formula & case & theory & remark & result \\
\hline
elementary step SiBrCH₃* → SiCH₃* + Br* over the silicon-terminated (021) facet of C49-phase TiSi₂ (axis convention a < c < b) & - & r2SCAN+rVV10//rev-vdW-DF2 & the same calculation in rev-vdW-DF2 missed its lab check; the saddle is mainly another motion than the bond's breaking & activation barrier from the adsorbed reactant 0.47 eV \\
the reaction CC(O)CHCO* → CHC(C)O* + CO* on Mo(111) & - & RPBE//rev-vdW-DF2 & - & activation barrier from the adsorbed reactant 0.80 eV \\
decomposition of chemisorbed or physisorbed CH$_2$CHCCH to surface-bound CH$_2$CHCC and H on Al/Ir-terminated IrAl(110) & - & optB88-vdW//rev-vdW-DF2 & the same calculation in rev-vdW-DF2 missed its lab check & activation barrier from the adsorbed reactant 1.48 eV; energy of the transition state relative to the gas-phase reactant -1.20 eV \\
decomposition of chemisorbed or physisorbed CH$_3$CH(CH$_3$)NCH$_2$ to surface-bound CH$_3$CH(CH$_3$)NCH and H on Al/Ni-terminated NiAl(110) & - & RPBE//rev-vdW-DF2 & - & activation barrier from the adsorbed reactant 0.50 eV; energy of the transition state relative to the gas-phase reactant 0.50 eV \\
MoO(NH)Cl$_4$* → MoO(NH)Cl$_3$* + Cl* on the Mo/N-terminated β-Mo$_2$N(001) surface & - & r2SCAN+rVV10//rev-vdW-DF2 & the same calculation in rev-vdW-DF2 missed its lab check & activation barrier from the adsorbed reactant 0.03 eV \\
Rh(CH$_2$CHCHCH$_2$)_ads → Rh_ads + CH$_2$CHCHCH$_2$_ads on rhodium (111) & - & optB88-vdW//rev-vdW-DF2 & the same calculation in rev-vdW-DF2 missed its lab check; the saddle has no imaginary mode on a rigid slab & activation barrier from the adsorbed reactant 0.45 eV \\
reaction Ru(Me-amd)(CO)2* → Ru(CO)2* + Me-amd* on Ru(10-11) & Me-amd: N,N'-dimethylacetamidinate & rev-vdW-DF2 & this method missed its lab check & activation barrier from the adsorbed reactant 0.54 eV \\
the reaction IrCl2* → IrCl* + Cl* on Ir(111) & - & rev-vdW-DF2 & this method missed its lab check; a bond is so stretched that an adsorbate may be little more than its pieces & activation barrier from the adsorbed reactant 0.23 eV \\
reaction iPr-dad* → 2 CH3CH(CH3)NCH* on Ni(111) & iPr-dad: 1,4-diisopropyl-1,4-diazabutadiene & optB88-vdW//rev-vdW-DF2 & the same calculation in rev-vdW-DF2 missed its lab check & activation barrier from the adsorbed reactant 0.51 eV; energy of the transition state relative to the gas-phase reactant -2.14 eV \\
the reaction SiFCH3* → SiCH3* + F* on Si-terminated hexagonal MoSi2(10-11) & - & optB88-vdW//rev-vdW-DF2 & the same calculation in rev-vdW-DF2 missed its lab check & activation barrier from the adsorbed reactant 0.46 eV \\
breakdown of Si(CH₃)₂ already adsorbed on Al-terminated θ-CuAl₂(001) into co-products SiCH₃* and CH₃* & - & r2SCAN+rVV10//rev-vdW-DF2 & the same calculation in rev-vdW-DF2 missed its lab check & activation barrier from the adsorbed reactant 1.01 eV \\
the reaction SiCl* → Cl* + Si* on Si-terminated HfSi(210) (axes b < c < a) & - & optB88-vdW//rev-vdW-DF2 & the same calculation in rev-vdW-DF2 missed its lab check & activation barrier from the adsorbed reactant 0.18 eV \\